DFT results

| formula | space group | system | functional | remark | relative energy vs. P2/m ordering [meV/atom] |
|---|---|---|---|---|---|
| TaNbO5 | Cm, monoclinic | - | r²SCAN | - | -0.223 |
| YSc2N3 | P21/m | - | LDA | doubtful: it includes the strain energy of another functional's geometry | -18.52 |
| ordered Ge0.75Si0.25O2 | C2/m, monoclinic | - | MS2 | doubtful: it includes the strain energy of another functional's geometry | -3.642 |
| PbSnSSe | C2, monoclinic | - | HSE03 | doubtful: it includes the strain energy of another functional's geometry | -10.36 |
| BiSbTe3 | Cm, monoclinic | - | LDA | doubtful: it includes the strain energy of another functional's geometry | 0.708 |
| ordered Ta1.5Nb0.5C | Cm, monoclinic | - | SCAN | doubtful: it includes the strain energy of another functional's geometry | -0.259 |
| ordered SnS1.5Se0.5 | Cm, monoclinic | ordered, space group P3m1 | LDA | doubtful: it includes the strain energy of another functional's geometry | 3.337 |
| TaNbW2 | C2/m | C2/m order with 44% unlike pairs | PET-MAD-S 1.6 (machine-learned potential) | - | -0.311 |